{"formula": "La-Ir-Zn compound La8IrZn2", "sg": "No. 12", "xc": "r2SCAN", "La 5d orbital occupancy per atom": 2.4, "occupied La 5d band center relative to the Fermi level [eV]": -1.29, "La 4f orbital occupancy per atom": 0.1, "occupied La 4f band center relative to the Fermi level [eV]": -1.10, "Ir 5d orbital occupancy per atom": 8.0, "occupied Ir 5d band center relative to the Fermi level [eV]": -2.68}
{"formula": "BaLaGa4", "sg": "Immm", "xc": "r2SCAN", "Ga 4s orbital occupancy per atom": 1.1, "occupied Ga 4s band center relative to the Fermi level [eV]": -6.34, "Ga 4p orbital occupancy per atom": 2.4, "occupied Ga 4p band center relative to the Fermi level [eV]": -2.09}
{"formula": "Mg-Zn-Sn compound Mg2Zn3Sn", "sg": "No. 194", "xc": "r2SCAN", "Zn 3d orbital occupancy per atom": 10, "occupied Zn 3d band center relative to the Fermi level [eV]": -7.93, "Sn 5s orbital occupancy per atom": 1.8, "occupied Sn 5s band center relative to the Fermi level [eV]": -7.70, "Sn 5p orbital occupancy per atom": 4.1, "occupied Sn 5p band center relative to the Fermi level [eV]": -3.02}
{"formula": "Bi6CrO12 (bismuth chromium oxide)", "sg": "No. 148", "xc": "r2SCAN", "O 2p orbital occupancy per atom": 4.9, "occupied O 2p band centre relative to the VBM [eV]": -2.86}